Simulation summary

Formula, Case, Functional, Remark, Result
"Si(100)-(2×1), with one H on each dimer atom", "reaction Si-H* + SnCl4 → Si-SnCl3* + HCl, 1.18 nm² cell, gas at 10 Pa", transition-state theory on ωB97M-V//r2SCAN+rVV10, "r2SCAN+rVV10 missed its lab check on sticking probabilities; an approximate top, which may be no true saddle", log10 of the rate constant of the reaction from the adsorbed state in s⁻¹ (250 °C) -0.7
amorphous SiO2 with 4.1×10¹⁴ OH/cm², "reaction [C8H18O3P]* + Mo(CO)6 → [C8H18O3P]Mo(CO)5* + CO at a full inhibitor layer of octylphosphonic acid (bound by OctPO3H2 + OH* → PC8H18O3* + H2O; 4.1 per nm²), 1.45 nm² cell, gas at 10 Pa", transition-state theory on rev-vdW-DF2//r2SCAN+rVV10, not checked against measurements; a higher saddle may lie on the way; one patch of a glass that a learned potential made; the slab has a lower form; with estimated vibrations, "log10 of the net rate per site in s⁻¹, ignoring competing reactions (150 °C) -36.6; log10 of the net rate per site in s⁻¹, ignoring competing reactions (250 °C) -29.7; log10 of the net rate per site in s⁻¹, ignoring competing reactions (350 °C) -25.0"
amorphous HfO2 with 6.7×10¹⁴ OH/cm², "dicarbonyl(cyclopentadienyl)cobalt adsorbed, 1.19 nm² cell", r2SCAN+rVV10, one patch of a glass that a learned potential made, shortest distance from the molecule's O to the surface's H 1.98 Å; net Bader charge of the adsorbed molecule -0.01 e
bare Ir(111) surface, "MoO2Cl2 adsorbed on a full inhibitor layer of butanethiol (bound by BuSH → C4H9S* + ½ H2; 5.7 per nm²), 1.59 nm² cell", optB88-vdW//r2SCAN+rVV10, not checked against measurements, molecular adsorption energy (negative if bound) -0.70 eV
bare Co(0001) surface, "reaction CoCp(CO)2 → Co(C5H5)(CO)* + CO* (CoCp(CO)2 = dicarbonyl(cyclopentadienyl)cobalt) at a full inhibitor layer of (dimethylamino)trimethylsilane (bound by SiMe3(NMe2) → SiC5H14N* + ½ H2; 2.0 per nm²), less one molecule per cell,, 1.47 nm² cell", r2SCAN+rVV10, not checked against measurements, "transition-state energy (relative to the separated reactants) -2.72 eV; activation barrier (from the adsorbed state) 0.08 eV; shift of the transition-state energy by the inhibitor (inhibited less uninhibited surface, each at its best site) -0.20 eV; reaction energy (from the separated reactants to the adsorbed products) -3.05 eV"
"model native oxide of Cu: Cu2O(100), bridging OH coverage 5.6 per nm²", "reaction O-[C4H12NSi]* + HfCl4 → O-HfCl3* + [C4H12NSi]Cl at a full inhibitor layer of bis(dimethylamino)dimethylsilane (bound by SiMe2(NMe2)2 + H* → SiC4H12N* + C2H7N; 1.4 per nm²), less one molecule per cell,, 1.43 nm² cell", HSE06-D3(BJ)//r2SCAN+rVV10, not checked against measurements, transition-state energy (relative to the separated reactants) 0.18 eV; activation barrier (from the adsorbed state) 2.19 eV; reaction energy (from the separated reactants to the adsorbed products) -0.97 eV; reaction energy (from the separated reactants to the separated products) -0.32 eV
bare amorphous Al2O3 surface, "reaction Ru(dmbd)(CO)3 → Ru(dmbd)(CO)2* + CO (Ru(dmbd)(CO)3 = tricarbonyl(2,3-dimethylbutadiene)ruthenium), 1.11 nm² cell, gas at 10 Pa", transition-state theory on ωB97M-V//r2SCAN+rVV10, r2SCAN+rVV10 missed its lab check on sticking probabilities; one patch of a glass that a learned potential made, Arrhenius activation energy of the reaction from the adsorbed state (250 °C) 1.45 eV; log10 of the rate constant of the reaction from the adsorbed state in s⁻¹ (250 °C) -0.4; log10 of the reverse rate constant in s⁻¹ (250 °C) 6.9; log10 of the reaction probability per collision (250 °C) -9.7
hydroxylated (0001) surface of hexagonal La2O3 with 10.0 OH groups per nm², "reaction O-H* + Hf(NMe2)4 → O-Hf(NMe2)3* + HNMe2 (Hf(NMe2)4 = tetrakis(dimethylamido)hafnium) at a full inhibitor layer of aniline (bound by aniline + OH* → C6H6N* + H2O; 3.3 per nm²), 1.20 nm² cell", HSE06-D3(BJ)//r2SCAN+rVV10, "not checked against measurements; a higher saddle may lie on the way; an unconfirmed saddle; the slab has a lower form; the surface has many forms, and lower ones may exist", "transition-state energy (relative to the separated reactants) 1.40 eV; activation barrier (from the adsorbed state) 2.25 eV; shift of the transition-state energy by the inhibitor (inhibited less uninhibited surface, each at its best site) 3.32 eV"
clean NiAl(110) surface, "tetrakis(ethylmethylamido)hafnium adsorbed, 0.92 nm² cell", transition-state theory on optB88-vdW//r2SCAN+rVV10, not checked against measurements; crowded by its periodic images, Arrhenius activation energy of molecular desorption (250 °C) 2.15 eV; log10 of the rate constant of molecular desorption in s⁻¹ (150 °C) -2.4; log10 of the rate constant of molecular desorption in s⁻¹ (250 °C) 2.6; log10 of the rate constant of molecular desorption in s⁻¹ (350 °C) 5.9; log10 of the rate constant of molecular desorption in s⁻¹ (450 °C) 8.3
clean distorted cubic-phase TaN(100), "reaction [C6H5N]H* + Hf(NMe2)4 → [C6H5N]Hf(NMe2)3* + HNMe2 (Hf(NMe2)4 = tetrakis(dimethylamido)hafnium) at a full inhibitor layer of aniline (bound by aniline → C6H6N* + ½ H2; 3.9 per nm²), 1.54 nm² cell, gas at 10 Pa", transition-state theory on rev-vdW-DF2//r2SCAN+rVV10, "not checked against measurements; from a constrained structure, not a true saddle; its electronic state is in doubt; the ideal slab's distortion is peculiar to this cell; with estimated vibrations", log10 of the rate constant of the reaction from the adsorbed state in s⁻¹ (250 °C) -36.9
clean TiN(100) surface, "reaction [C3H7O]* + MoCl5 → Cl* + [C3H7O]MoCl4 at a full inhibitor layer of isopropanol (bound by iPrOH → C3H7O* + ½ H2; 5.0 per nm²), 1.78 nm² cell, gas at 10 Pa", transition-state theory on r2SCAN+rVV10, "not checked against measurements; each molecule is taken to wait as the bound ion; from a constrained structure, not a true saddle; the adsorbed precursor is ionized, so this holds only at about one per cell; with estimated vibrations", log10 of the prefactor of the reaction from the adsorbed state in s⁻¹ (400 °C) 10.8; log10 of the rate constant of the reaction from the adsorbed state in s⁻¹ (400 °C) -8.8
bare Cu(111) surface, "HfCl4 adsorbed on a full inhibitor layer of imidazole (bound by imidazole → C3H3N2* + ½ H2; 6.1 per nm²), less one molecule per cell,, 1.48 nm² cell", r2SCAN+rVV10, not checked against measurements, molecular adsorption energy (negative if bound) -0.87 eV
(0001)-oriented wurtzite ZnO with a hydroxyl-terminated surface carrying 5.6 bridged OH groups/nm², "reaction RuCp2 → Ru(C5H5)* + C5H5* (RuCp2 = bis(cyclopentadienyl)ruthenium), 1.08 nm² cell", r2SCAN+rVV10, "this method missed its lab check on barriers; from a constrained structure, not a true saddle; the polar slab has an unscreened field", activation barrier (from the adsorbed state) 1.52 eV; transition-state energy (relative to the separated reactants) 0.71 eV
a-Si3N4 slab terminated by NH2 (4.3 nm⁻²) and NH (4.3 nm⁻²), "reaction [C9H21NO3Si]H* + HfCl4 → [C9H21NO3Si]HfCl3* + HCl at a full inhibitor layer of (3-aminopropyl)triethoxysilane (bound by APTES → SiC9H22NO3* + H*; 1.7 per nm²), 1.16 nm² cell, gas at 10 Pa", transition-state theory on r2SCAN+rVV10, "not checked against measurements; from a constrained structure, not a true saddle; its edge-sharing tetrahedra may be unusually reactive; one patch of a glass that a learned potential made; the products lie above the transition state; the reference layer relaxed to a lower form; the slab has a lower form; with estimated vibrations", log10 of the prefactor of the reaction from the adsorbed state in s⁻¹ (250 °C) 13.1; log10 of the rate constant of the reaction from the adsorbed state in s⁻¹ (250 °C) -3.2
"W(110), with half a layer of O in threefold hollows (2×1)", "reaction MoO2Cl2 → MoO2Cl* + Cl* at a full inhibitor layer of aniline (bound by aniline → C6H6N* + ½ H2; 3.5 per nm²), 1.70 nm² cell, gas at 10 Pa", transition-state theory on r2SCAN+rVV10, "not checked against measurements; from a constrained structure, not a true saddle; the top may be a constrained point on the way into the layer; with estimated vibrations", log10 of the prefactor of the reaction from the adsorbed state in s⁻¹ (400 °C) 12.2; log10 of the rate constant of the reaction from the adsorbed state in s⁻¹ (400 °C) 7.8
bare Ru(10-10), "reaction Hf(NMe2)4 → Hf(NMe2)3* + NMe2* (Hf(NMe2)4 = tetrakis(dimethylamido)hafnium), 0.92 nm² cell", r2SCAN+rVV10, crowded by its periodic images; r2SCAN+rVV10's magnetism here may be an artefact, Bader charge of the reacting Hf atom at the transition state 2.13 e; Bader charge of the reacting N atom at the transition state -1.07 e
"W native oxide, modeled as a-WO3 with 4.1 OH/nm²", "reaction C4H10O3P* + H2 → BuPO3H2 + H* at a full inhibitor layer of butylphosphonic acid (bound by BuPO3H2 + OH* → PC4H10O3* + H2O; 1.4 per nm²), 1.46 nm² cell, gas at 10 Pa", transition-state theory on HSE06-D3(BJ)//r2SCAN+rVV10, r2SCAN+rVV10 missed its lab check on layers' densities and losses; one patch of a glass that a learned potential made; other bonds change too, Arrhenius activation energy of desorption of the gaseous product (250 °C) 1.23 eV; log10 of the rate constant of desorption of the gaseous product in s⁻¹ (250 °C) 8.7
adsorbate-free (010) face of NiSi (Miller indices referred to the Pnma cell with b shortest), "reaction Hf(NEtMe)4 → HfC9H24N3* + C3H8N* (Hf(NEtMe)4 = tetrakis(ethylmethylamido)hafnium), 2.26 nm² cell, gas at 10 Pa", transition-state theory on rev-vdW-DF2//r2SCAN+rVV10, this method missed its lab check on sticking probabilities; the slab has a lower form, Arrhenius activation energy of the reaction from the adsorbed state (250 °C) 0.19 eV; log10 of the rate constant of the reaction from the adsorbed state in s⁻¹ (250 °C) 11.4; log10 of the reverse rate constant in s⁻¹ (250 °C) 6.6; log10 of the reaction probability per collision (250 °C) 0.0
"amorphous Si2N2O with surface coverages of 1.7 nm⁻² for NH2, 3.4 nm⁻² for OH and 3.4 nm⁻² for NH", "reaction N-H* + Hf(NMe2)4 → N-Hf(NMe2)3* + HNMe2 (Hf(NMe2)4 = tetrakis(dimethylamido)hafnium) at a full inhibitor layer of (dimethylamino)trimethylsilane (bound by SiMe3(NMe2) + H* → SiC3H9* + C2H7N; 2.5 per nm²), less one molecule per cell,, 1.18 nm² cell, gas at 10 Pa", transition-state theory on HSE06-D3(BJ)//r2SCAN+rVV10, not checked against measurements; its edge-sharing tetrahedra may be unusually reactive; one patch of a glass that a learned potential made; the slab has a lower form; with estimated vibrations, log10 of the rate constant of the reaction from the adsorbed state in s⁻¹ (250 °C) -8.6
"Ge(100)-2×1:H, with a single H on every dimer atom", "reaction Ge-H* + MoO2Cl2 → Ge-(MoO2Cl2·H)*, 1.28 nm² cell", HSE06-D3(BJ)//r2SCAN+rVV10, not checked against measurements, reaction energy (from the separated reactants to the adsorbed products) -0.45 eV
bare Cu(111) versus amorphous Ta2O5 with 4.7 OH per nm², "initial uptake of bis(cyclopentadienyl)dimethylhafnium with no inhibitor, precursor at 10 Pa", transition-state theory on r2SCAN+rVV10 (no better than guessing on published processes), "this method missed its lab check on sticking probabilities; first steps on ideal surfaces, not a film's selectivity; one patch of a glass that a learned potential made; the limits are for a further step that takes 1 s or no time; the slab has a lower form; this approach missed its lab check on selectivity; uptake on Cu(111) may be too high; uptake on Ta2O5 may be too high", lower limit of log10 of the uptake rate on Cu(111) over that on Ta2O5 (150 °C) -6.3; lower limit of log10 of the uptake rate on Cu(111) over that on Ta2O5 (250 °C) -6.0; lower limit of log10 of the uptake rate on Cu(111) over that on Ta2O5 (350 °C) -5.7; upper limit of log10 of the uptake rate on Cu(111) over that on Ta2O5 (150 °C) -2.3
clean TiC(100) surface, "tricarbonyl(trimethylenemethane)ruthenium adsorbed on a full inhibitor layer of butanethiol (bound by BuSH → C4H9S* + H*; 2.5 per nm²), 1.21 nm² cell", transition-state theory on rev-vdW-DF2//r2SCAN+rVV10, not checked against measurements; with estimated vibrations, log10 of the rate constant of molecular desorption in s⁻¹ (150 °C) 12.6
"disordered RuO2 layer on Ru(0001), with 3.8 OH per nm² (a model of ruthenium's native oxide)", "reaction Ru(tmm)(CO)3 → Ru(tmm)(CO)2* + CO (Ru(tmm)(CO)3 = tricarbonyl(trimethylenemethane)ruthenium) at a full inhibitor layer of butylphosphonic acid (bound by BuPO3H2 + OH* → PC4H10O3* + H2O; 3.8 per nm²), less one molecule per cell,, 1.57 nm² cell, gas at 10 Pa", transition-state theory on r2SCAN+rVV10, "not checked against measurements; from a constrained structure, not a true saddle; one patch of a glass that a learned potential made; the reference layer relaxed to a lower form; with estimated vibrations", log10 of the prefactor of the reaction from the adsorbed state in s⁻¹ (250 °C) 12.8; log10 of the rate constant of the reaction from the adsorbed state in s⁻¹ (250 °C) -21.0
Ru(0001) (bare) versus a-Si3N4 with 4.3 F nm⁻² and 4.3 NH nm⁻², "initial uptake of (1-ethyl-1,4-cyclohexadiene)(ethylbenzene)ruthenium with no inhibitor, precursor at 10 Pa", transition-state theory on r2SCAN+rVV10 (no better than guessing on published processes), "this method missed its lab check on sticking probabilities; first steps on ideal surfaces, not a film's selectivity; one patch of a glass that a learned potential made; the limits are for a further step that takes 1 s or no time; the slab has a lower form; this approach missed its lab check on selectivity; uptake on Ru(0001) may be too high; uptake on fluorinated Si3N4 is rough", lower limit of log10 of the uptake rate on Ru(0001) over that on fluorinated Si3N4 (150 °C) 15.7; lower limit of log10 of the uptake rate on Ru(0001) over that on fluorinated Si3N4 (250 °C) 13.8; lower limit of log10 of the uptake rate on Ru(0001) over that on fluorinated Si3N4 (350 °C) 12.5; upper limit of log10 of the uptake rate on Ru(0001) over that on fluorinated Si3N4 (150 °C) 18.9; upper limit of log10 of the uptake rate on Ru(0001) over that on fluorinated Si3N4 (250 °C) 16.2; upper limit of log10 of the uptake rate on Ru(0001) over that on fluorinated Si3N4 (350 °C) 14.3